Formula	Symmetry	System	Method	Result
FeCoNi	Imm2, orthorhombic	+1% uniaxial strain along [010], other dimensions held	GGA-PBEsol	mean nearest-neighbor separation 2.445 Å; smallest first-neighbour distance of iron 2.445 Å; longest Fe bond length in the first coordination shell 2.494 Å
Pb2YBiO6	P4/mmm, tetragonal	on the lattice of Pb2ScBiO6	GGA-PBE	mean nearest-neighbor separation 2.215 Å; mean distance d_avg of the 6 nearest atoms from the Y site 2.123 Å
W2Mo2Se3STe4	-	sheet, +1.5% biaxial strain in its plane	r²SCAN	mean nearest-neighbor separation 2.566 Å; z_max − z_min of the atomic positions 3.481 Å; smallest first-neighbour distance of tellurium 2.715 Å; longest Te bond length in the first coordination shell 2.728 Å
rock-salt ScN	-	-3% biaxial strain in the (001) plane, other dimensions held	GGA-PBEsol	mean nearest-neighbor separation 2.166 Å; smallest first-neighbour distance of nitrogen 2.166 Å; longest N bond length in the first coordination shell 2.233 Å